Simulation summary

| Compound | Case | Functional | Remark | Quadrupole coupling C_Q of ¹⁷O [MHz] |
|---|---|---|---|---|
| In-Ga-O in the amorphous phase (In:Ga at. ratio 2:1) | O atom (bonded to 3 In and 1 Ga at 1.91 to 2.38 Å), defect-free, quenched sample 5 | LAK on r²SCAN geometries | such values missed their lab check; a learned potential made the glass | -2.15 |
| Ga-Zn-O in the amorphous phase (Ga:Zn at. ratio 5:1) | O atom (bonded to 1 Ga and 2 Zn; 2.72 Å from the defect) at an O vacancy with one H 2.9 Å away (charge -1; as H on metal; the missing O was bonded to 3 Ga; the metals nearest to the vacant site are Ga at 1.5 Å, Ga at 1.6 Å, Ga at 2.1 Å, Ga at 3.1 Å and Ga at 3.5 Å) | LAK on r²SCAN geometries | such values missed their lab check; a learned potential made the glass; metals trap two of the electrons | 5.06 |
| In2O3 with an amorphous structure | O atom (bonded to 3 In at 2.03 to 2.16 Å), defect-free, quenched sample 5 | LAK on r²SCAN geometries | such values missed their lab check; a learned potential made the glass | 4.15 |
| amorphous In-Ga-Zn-O (In:Ga:Zn = 3:1:1) | O atom (bonded to 2 In and 1 Zn; 3.45 Å from the defect) at an O vacancy (charge 0; the missing O was bonded to 2 In and 2 Zn; nearest metals Zn at 1.6 Å, Zn at 1.8 Å, In at 1.8 Å, In at 2.5 Å and Zn at 3.7 Å) | LAK on r²SCAN geometries | such values missed their lab check; a learned potential made the glass | 4.02 |